First-principles data

- CrMnCoGe [F-43m]: DFT-r2SCAN local magnetic moment on Cr -2.65 Bohr magnetons, local magnetic moment on Mn 3.47 Bohr magnetons, local magnetic moment on Co 1.36 Bohr magnetons, local magnetic moment on Ge 0.06 Bohr magnetons
- trigonal Ca1 Cr1 O8 P2 [P3̄]: r²SCAN+U local magnetic moment on Cr 1.77 Bohr magnetons
- tetragonal Fe4 Mo1 [I4/mmm]: DFT-r2SCAN local magnetic moment on Mo -0.43 Bohr magnetons
- trigonal Cu1 Mn2 O6 [P3̄1m]: r²SCAN+U+rVV10 local magnetic moment on Cu -0.94 Bohr magnetons, local magnetic moment on Mn 2.71 Bohr magnetons, local magnetic moment on O -0.36 Bohr magnetons
- Mn3VSe8 [R-3m]: r²SCAN+rVV10 local magnetic moment on Mn 3.31 Bohr magnetons, local magnetic moment on V 1.45 Bohr magnetons
- monoclinic Br6 Np1 Rb2 Tl1 [P2₁/c]: r²SCAN+U local magnetic moment on Np 3.77 Bohr magnetons
- tetragonal Ag1 La2 O1 Sc1 [P4/mmm]: DFT-r2SCAN local magnetic moment on La 0.06 Bohr magnetons, local magnetic moment on Sc 0.16 Bohr magnetons
- RbCaCeCl6 [P-31c]: r²SCAN+U local magnetic moment on Ce 0.99 Bohr magnetons
- tetragonal Pd1 Rh2 Ti3 [P4/mmm]: DFT-r2SCAN local magnetic moment on Rh 0.05 Bohr magnetons, local magnetic moment on Pd 0.06 Bohr magnetons
- hexagonal Al5 Ti1 [P6₃22]: DFT-r2SCAN local magnetic moment on Ti 0.86 Bohr magnetons
- monoclinic Cl6 K2 Mn1 Rb1 [P2₁/c]: r²SCAN+U+rVV10 local magnetic moment on Mn 3.78 Bohr magnetons
- trigonal Cl6 Mg1 Pu1 Tl1 [P3̄1c]: r²SCAN+U local magnetic moment on Pu 4.72 Bohr magnetons